amorphous SiO2 with 4.1 OH per nm², tetrakis(dimethylamido)zirconium adsorbed on a full inhibitor layer of (dimethylamino)trimethylsilane (bound by SiMe3(NMe2) + H* → SiC3H9* + C2H7N; 2.8 per nm²), 1.45 nm² cell, gas at 10 Pa / transition-state theory on HSE06-D3(BJ)//r²SCAN+rVV10 (remark: not checked against measurements; one patch of a glass that a learned potential made; the slab has a lower form; with estimated vibrations) / base-10 logarithm of the equilibrium fractional coverage of the intact adsorbate at 250 °C, without reactions: -8.5
bare W(110) slab, HfCl4 adsorbed on a full inhibitor layer of iodoethane (bound by EtI → C2H4* + I* + ½ H2; 2.7 per nm²), 1.48 nm² cell, gas at 10 Pa / transition-state theory on r²SCAN+rVV10 (remark: not checked against measurements; with estimated vibrations) / base-10 logarithm of the equilibrium fractional coverage of the intact adsorbate at 250 °C, without reactions: -8.0
OH-terminated amorphous HfO2 (6.7 OH nm⁻²), bis(cyclopentadienyl)dimethylhafnium adsorbed on a full inhibitor layer of trimethoxy(propyl)silane (bound by Si(nPr)(OMe)3 + H* → SiC5H13O2* + CH4O; 2.5 per nm²), less one molecule per cell,, 1.19 nm² cell, gas at 10 Pa / transition-state theory on HSE06-D3(BJ)//r²SCAN+rVV10 (remark: not checked against measurements; one patch of a glass that a learned potential made; with estimated vibrations) / base-10 logarithm of the equilibrium fractional coverage of the intact adsorbate at 250 °C, without reactions: -3.7
bare Ru(0001) slab, dicarbonyl(cyclopentadienyl)(ethyl)ruthenium adsorbed on a full inhibitor layer of acetic acid (bound by AcOH → C2H3O2* + ½ H2; 7.6 per nm²), less one molecule per cell,, 1.57 nm² cell, gas at 10 Pa / transition-state theory on r²SCAN+rVV10 (remark: not checked against measurements; with estimated vibrations) / base-10 logarithm of the equilibrium fractional coverage of the intact adsorbate at 250 °C, without reactions: -9.9
amorphous Si3N4 with 4.3 NH2 and 4.3 NH per 100 Å² of surface, Mo(CO)6 adsorbed on a full inhibitor layer of acetic acid (bound by AcOH + NH2* → C2H3O2* + NH3; 4.3 per nm²), less one molecule per cell,, 1.16 nm² cell, gas at 10 Pa / transition-state theory on HSE06-D3(BJ)//r²SCAN+rVV10 (remark: not checked against measurements; one patch of a glass that a learned potential made; the slab has a lower form; with estimated vibrations) / base-10 logarithm of the equilibrium fractional coverage of the intact adsorbate at 250 °C, without reactions: -7.1
OH-terminated amorphous Al2O3 (7.2 OH nm⁻²), MoO2Cl2 adsorbed on a full inhibitor layer of (dimethylamino)trimethylsilane (bound by SiMe3(NMe2) + H* → SiC3H9* + C2H7N; 2.7 per nm²), less one molecule per cell,, 1.11 nm² cell, gas at 10 Pa / transition-state theory on ωB97M-V//r²SCAN+rVV10 (remark: not checked against measurements; one patch of a glass that a learned potential made; the slab has a lower form; with estimated vibrations) / base-10 logarithm of the equilibrium fractional coverage of the intact adsorbate at 400 °C, without reactions: -2.5